| Crystal | Space group | System | Method | Result |
|---|---|---|---|---|
| Ti2AgLi3Cs4Te8 | C2 | - | DFT (r2SCAN) | unit cell dimension a 13.24 Å; unit cell dimension b 13.40 Å; unit-cell parameter c 8.234 Å; density ρ 4.415 g/cm^3; average nearest-neighbour interatomic distance 2.942 Å; lattice parameter β (conventional cell) 113.8 deg |
| Ga2Si4O11 | P-1 | - | MACE-MPA-0+D3(BJ) (machine-learned potential) | ΔEf -2.66 eV/atom |
| CoPt12Rh3 | P4/mmm | - | DFT-PBEsol | D(E) averaged from about 0.4 eV below to about 0.4 eV above EF 1.509 states/eV per atom; spin polarization near the Fermi level -8.55 %; largest local spin magnetic moment μ_spin 1.994 μ_B |
| Ga4C2SSe | I-4 | on the lattice of Al4C2SSe | DFT-PBEsol | hole effective mass (harmonic mean over directions) 0.294 m_0; Voigt–Reuss–Hill shear modulus 62.08 GPa; polycrystalline Young's modulus (Hill) 162.2 GPa; elastic tensor component C11 197.6 GPa; elastic tensor component C12 107.1 GPa |